DFT results

* Cr₃AlC₂ (P6₃/mmc, No. 194): r2SCAN mean ε2 of the transitions between bands from 800 to 2500 nm 35.3, mean absorption of a small sphere in water from 700 to 1350 nm 5.76 μm² per μm³, mean absorption of a small sphere in water from 400 to 700 nm 14.2 μm² per μm³
* Nb2W3 (I4/mmm): r2SCAN+rVV10 mean ε2 of the transitions between bands from 800 to 2500 nm 33.8, mean absorption of a small sphere in water from 700 to 1350 nm 4.3 μm² per μm³, mean absorption of a small sphere in water from 400 to 700 nm 11.4 μm² per μm³